Crystal & Symmetry & Functional & Result \\
\hline
lithium metaarsenate & C2/c, No. 15 & G0W0@r2SCAN & G0W0 Fermi surface complexity factor for holes 2.3; minimum directional hole effective mass (G₀W₀) 4.10 m₀; G₀W₀ quasiparticle hole mass in the direction of largest mass 17.14 m₀; assured N_v*K* for holes from single-shot GW 2.3; assured hole DOS mass m_dh from single-shot GW 9.13 m₀ \\
ordered Ga₀.₇₅Al₀.₂₅Sb & P4̄3m, No. 215 & G0W0@r2SCAN & G0W0 Fermi surface complexity factor for holes 2.0; minimum directional hole effective mass (G₀W₀) 0.31 m₀; G₀W₀ quasiparticle hole mass in the direction of largest mass 0.31 m₀; assured N_v*K* for holes from single-shot GW 2.0; assured hole DOS mass m_dh from single-shot GW 0.50 m₀ \\
CaClO₂Sb & Cmcm, No. 63 & G0W0@r2SCAN & G0W0 Fermi surface complexity factor for holes 9.1; minimum directional hole effective mass (G₀W₀) 0.78 m₀; assured N_v*K* for holes from single-shot GW 9.1; assured hole DOS mass m_dh from single-shot GW 8.64 m₀ \\
AlLu₃O₆ & R3̄, No. 148 & G0W0@r2SCAN & G0W0 Fermi surface complexity factor for holes 4.6; minimum directional hole effective mass (G₀W₀) 2.41 m₀; G₀W₀ quasiparticle hole mass in the direction of largest mass 2.86 m₀; assured N_v*K* for holes from single-shot GW 4.6; assured hole DOS mass m_dh from single-shot GW 6.37 m₀ \\
alpha-aluminum arsenate & - & G0W0@r2SCAN & G0W0 Fermi surface complexity factor for holes 2.8; minimum directional hole effective mass (G₀W₀) 4.39 m₀; G₀W₀ quasiparticle hole mass in the direction of largest mass 16.35 m₀; assured N_v*K* for holes from single-shot GW 2.8; assured hole DOS mass m_dh from single-shot GW 9.44 m₀ \\
orthorhombic calcium bismuth tantalate & - & G0W0@r2SCAN & G0W0 Fermi surface complexity factor for holes 1.8; minimum directional hole effective mass (G₀W₀) 3.49 m₀; G₀W₀ quasiparticle hole mass in the direction of largest mass 11.06 m₀; assured N_v*K* for holes from single-shot GW 0.5; assured hole DOS mass m_dh from single-shot GW 5.50 m₀ \\
AgInMg₂Te₄ & I4̄2m, No. 121 & G0W0@r2SCAN & G0W0 Fermi surface complexity factor for holes 1.8; minimum directional hole effective mass (G₀W₀) 0.65 m₀; G₀W₀ quasiparticle hole mass in the direction of largest mass 0.72 m₀; assured N_v*K* for holes from single-shot GW 1.8; assured hole DOS mass m_dh from single-shot GW 1.00 m₀ \\